{"compound": "MgZn2O3", "space_group": "P3m1", "method": "MS2", "remark": "doubtful: it includes the strain energy of another functional's geometry", "energy of formation [eV/atom]": -1.79}
{"compound": "Ni3Co3FePt", "space_group": "P4mm", "method": "DFT (PBEsol)", "energy of formation [eV/atom]": -0.04}
{"compound": "Hg4Cd4S7Se", "space_group": "Pm", "method": "SevenNet-0 (machine-learned potential)", "energy of formation [eV/atom]": -0.39}
{"compound": "LuLaO3", "space_group": "P3m1", "method": "MACE-MPA-0 (machine-learned potential)", "energy of formation [eV/atom]": -3.62}
{"compound": "NbMo2Se4", "space_group": "C2/m", "method": "SevenNet-l3i5 (machine-learned potential)", "energy of formation [eV/atom]": -0.52}
{"compound": "VNbTiN3", "space_group": "C2/c", "method": "DFT (PBEsol)", "remark": "doubtful: it includes the strain energy of another functional's geometry", "energy of formation [eV/atom]": -1.44}
{"compound": "ZrMg2GeO6", "space_group": "R3", "method": "vdW-DF-cx", "remark": "doubtful: it includes the strain energy of another functional's geometry", "energy of formation [eV/atom]": -2.77}
{"compound": "Ca2SbF", "space_group": "P4/mmm", "method": "DFT (PBEsol)", "energy of formation [eV/atom]": -2.08}
{"compound": "21R-SiC", "space_group": "R3m", "method": "DFT (PBE)", "energy of formation [eV/atom]": -0.27, "expt.": "SiC (cubic, beta, F-43m): formation enthalpy -65.3 kJ/mol (298.15 K)"}
{"compound": "GaInSc3N5", "space_group": "R3m", "method": "r2SCAN+rVV10", "energy of formation [eV/atom]": -1.38}
{"compound": "Ni3MgNa4F12", "space_group": "Cmmm", "method": "PBE+U", "energy of formation [eV/atom]": -2.79}
{"compound": "HfGaN2F", "space_group": "P-6m2", "method": "DFT (PBEsol)", "energy of formation [eV/atom]": -1.28}
{"compound": "Ni8PI", "space_group": "P-4", "method": "DFT-LDA", "remark": "doubtful: it includes the strain energy of another functional's geometry", "energy of formation [eV/atom]": 0.09}
{"compound": "InF3", "space_group": "Fm-3m", "method": "SevenNet-l3i5 (machine-learned potential)", "energy of formation [eV/atom]": -1.96, "expt.": "InF3 (R-3c): formation enthalpy -1189 kJ/mol, or -3.081 eV/atom"}
{"compound": "ZrCs2F4Br2", "space_group": "P4/mmm", "method": "vdW-DF-C09", "remark": "doubtful: it includes the strain energy of another functional's geometry", "energy of formation [eV/atom]": -2.78}
{"compound": "TiWSi", "space_group": "P-62m", "method": "DFT-LDA", "remark": "doubtful: it includes the strain energy of another functional's geometry", "energy of formation [eV/atom]": -0.52}
{"compound": "NiPtCo2Fe4", "space_group": "C2/m", "method": "MACE-MPA-0 (machine-learned potential)", "energy of formation [eV/atom]": -0.04}
{"compound": "AgAuMg6", "space_group": "P4/mmm", "method": "WC", "remark": "doubtful: it includes the strain energy of another functional's geometry", "energy of formation [eV/atom]": -0.24}
{"compound": "Ga2PbO4", "space_group": "Cc", "method": "DFT-LDA", "remark": "doubtful: it includes the strain energy of another functional's geometry", "energy of formation [eV/atom]": -1.83}
{"compound": "CoMg2", "space_group": "P6222", "method": "SevenNet-l3i5 (machine-learned potential)", "energy of formation [eV/atom]": 0.07}
{"compound": "NaCl-type SrS", "method": "DFT-LDA", "energy of formation [eV/atom]": -2.32, "expt.": "formation enthalpy -2.452 eV/atom (298 K)"}
{"compound": "Mn3Ca2O5", "space_group": "Cmmm", "method": "PBE+U", "energy of formation [eV/atom]": -2.27}
{"compound": "PdNi3Ge2Si2", "space_group": "Pm", "method": "DFT (PBEsol)", "remark": "doubtful: it includes the strain energy of another functional's geometry", "energy of formation [eV/atom]": -0.47}
{"compound": "TlAgSe2", "space_group": "I-4m2", "method": "DFT-LDA", "energy of formation [eV/atom]": 0.02}